Within HSE06, KNa2YBr3Cl3 (P1) is found to have an energy of mixing from KNa2YCl6 and KNa2YBr6 in the R3 structure of 1.774 meV/atom.